{"formula": "monoclinic CaTiP2O8", "sg": "C2/m", "xc": "HSE06", "lattice constant a [Å]": 8.045, "lattice parameter b [Å]": 5.218, "lattice parameter c [Å]": 7.052}
{"formula": "monoclinic Y4PtSe2S", "sg": "P2/m", "xc": "r²SCAN", "lattice constant a [Å]": 7.088, "lattice parameter b [Å]": 3.984, "lattice parameter c [Å]": 7.127}
{"formula": "monoclinic Ir4Rh", "sg": "C2/m", "case": "Pt(Rh) center, on 1 of 6 sublattice sites", "xc": "r²SCAN", "lattice constant a [Å]": 8.586, "lattice parameter b [Å]": 3.838, "lattice parameter c [Å]": 6.070, "average distance from the impurity site to the 12 nearest atoms [Å]": 2.734, "atomic volume change ΔΩ/Ω0 [%]": 0.376}
{"formula": "γ-TiAl", "sg": "P4/mmm", "xc": "r²SCAN", "lattice constant a [Å]": 2.815, "lattice parameter c [Å]": 4.052, "experimental value": "TiAl (tetragonal P4/mmm): a = 2.826, c = 4.074 Å (phase in multiphase Dy-doped Ti-Al alloy, XRD Rietveld refinement)"}
{"formula": "cubic LaGa2", "sg": "Fd-3m", "case": "Pb(Ga) center, 6.25% Pb substitution", "xc": "r²SCAN", "lattice constant a [Å]": 8.120, "average distance from the impurity site to the 6 nearest atoms [Å]": 3.010, "atomic volume change ΔΩ/Ω0 [%]": 3.041}
{"formula": "TiNbCN", "sg": "I41md", "xc": "r²SCAN", "lattice constant a [Å]": 4.361, "lattice parameter c [Å]": 8.785}
{"formula": "monoclinic TaTi5O12", "sg": "C2/m", "xc": "r²SCAN", "lattice constant a [Å]": 8.842, "lattice parameter b [Å]": 6.576, "lattice parameter c [Å]": 7.186}
{"formula": "monoclinic Ni2VPO7", "sg": "Cm", "xc": "r²SCAN", "lattice constant a [Å]": 6.269, "lattice parameter b [Å]": 8.335, "lattice parameter c [Å]": 4.720}
{"formula": "monoclinic MgCd2Zn3O6", "sg": "Pm", "case": "In(Cd) center (site 1 of 2), on 1 of 4 sublattice sites", "xc": "r²SCAN", "lattice constant a [Å]": 5.739, "lattice parameter b [Å]": 3.324, "lattice parameter c [Å]": 8.307, "average distance from the impurity site to the 4 nearest atoms [Å]": 2.084, "atomic volume change ΔΩ/Ω0 [%]": 0.334}
{"formula": "cubic Cr2Rh", "sg": "Fd-3m", "case": "Co(Rh) center, on 1 of 8 sublattice sites", "xc": "r²SCAN", "lattice constant a [Å]": 6.608, "average distance from the impurity site to the 16 nearest atoms [Å]": 2.750, "atomic volume change ΔΩ/Ω0 [%]": -0.843}
{"formula": "Cu3AsSe4", "sg": "P-43m", "case": "Sb substituting for As, 1 in 8", "xc": "r²SCAN", "lattice constant a [Å]": 5.568, "average distance from the impurity site to the 4 nearest atoms [Å]": 2.614, "atomic volume change ΔΩ/Ω0 [%]": 0.644}
{"formula": "tetragonal La9AlSn2", "sg": "P4/mmm", "xc": "r²SCAN", "lattice constant a [Å]": 5.021, "lattice parameter c [Å]": 15.13}